[PBEsol] tetragonal TiLiO2 [I4_1/amd, No. 141]: calculated energy band gap = 0.0 eV
[r²SCAN] tetragonal Rb2GeCl2F4 [I4/mmm, No. 139]: average volume per atom = 20 A^3/atom
[r²SCAN] orthorhombic PbTlSCl [Cmc2_1, No. 36]: formation enthalpy = -0.9 eV atom⁻¹
[r2SCAN+rVV10] orthorhombic PbCsPSe4 [Pnma, No. 62] (remark: without LO-TO splitting): ω_max(Γ) = 446 cm⁻¹